DFT results

At the DFT-r2SCAN level, Ge3Si2C(100) [Imm2, #44] (5.5 Å thick film) shows an E_vac − EF of 5.09 eV. According to DFT-PBE, TiTaAl4(010) [Amm2, #38] (3.9 Å thick film) has an E_vac − EF of 4.16 eV. At the DFT-PBEsol level, the (110) surface of rock-salt SnSe [Fm-3m] (6.3 Å film) shows an E_vac − EF of 4.22 eV. In experiments on SnSe (Pnma), the work function is 3.9 eV. According to BLYP, ZrTiN2(110) [P4/mmm, #123] (4.4 Å thick film) has an E_vac − EF of 1.66 eV. At the WC level, a slab cut parallel to the (001) plane of TiAu2 (slab thickness of about 13 Å) shows an E_vac − EF of 5.25 eV. According to DFT (LDA), a slab cut parallel to the (11-20) plane of molybdenum monocarbide (thickness ~7 Å, Ge replacing the outermost C atoms) has an E_vac − EF of 4.91 eV. According to DFT-PBE, titanium mononitride(110) (6.0 Å thick film) has an E_vac − EF of 3.30 eV. Experimentally, TiN (Fm-3m) has a work function of 4.6 eV. According to DFT (LDA), a free-standing 2D crystal of TiSSe [P3m1, #156] (5-layer-thick film) (remark: doubtful) has an E_vac − EF of 5.80 eV. At the DFT-PBEsol level, nickel germanide(010) [Pmmn, #59] (5.0 Å thick film) shows an E_vac − EF of 4.24 eV. At the DFT-r2SCAN level, TaNb3C4(11-20) [R-3m, #166] (7.9 Å thick film) shows an E_vac − EF of 3.79 eV. At the DFT-PBEsol level, MgAu2PbSn2(11-20) [R3m, #160] (9.2 Å thick film) shows an E_vac − EF of 4.14 eV. According to DFT-PBEsol, anti-CdI2-type tantalum hemicarbide(10-10) (13.4 Å thick film) has an E_vac − EF of 3.71 eV. At the DFT-PBEsol level, a slab cut parallel to the (001) plane of tantalum monocarbide (thickness ~9 Å, Zr replacing the outermost Ta atoms) shows an E_vac − EF of 3.24 eV. According to DFT (LDA), MoWSi4(100) [Cmmm, #65] (4.5 Å thick film) has an E_vac − EF of 4.50 eV. At the DFT-PBE level, sodium indate(10-10) [R-3m, #166] (4.7 Å thick film) shows an E_vac − EF of 4.17 eV. According to PBE+D3(BJ), a free-standing 2D crystal of ReSSe [P-3m1, #164] (1L nanosheet) (remark: doubtful) has an E_vac − EF of 4.29 eV. According to DFT-PBE, Ru2FePb(110) [Fm-3m, #225] (8.8 Å thick film) has an E_vac − EF of 4.36 eV. According to DFT-PBE, CsCl-type AlRu(110) (10.6 Å thick film) has an E_vac − EF of 4.73 eV. At the DFT-r2SCAN level, the (100) surface of Fe4Co [C2/m] (3.5 Å film) (remark: doubtful) shows an E_vac − EF of 4.66 eV. At the DFT-HSE06 level, a free-standing 2D crystal of Sn2GeS2Se3Te (remark: doubtful: this k-mesh is coarse for a metal) shows an E_vac − EF of 5.39 eV. According to DFT (LDA), Hf3Si2(100) [P4/mbm, #127] (10.5 Å thick film) has an E_vac − EF of 4.06 eV. According to DFT-PBE, a neutral vacant antimony site (site 4 of 4) in a sheet of Sb4AsTe4Br (20 atoms/cell) (remark: doubtful) has an E_vac − EF of 4.87 eV. At the DFT-PBE level, a slab cut parallel to the (10-10) plane of titanium (slab thickness of about 13 Å) shows an E_vac − EF of 3.63 eV. According to DFT-PBEsol, TaW2Si6(100) [C2/m, #12] (4.0 Å thick film) has an E_vac − EF of 4.71 eV.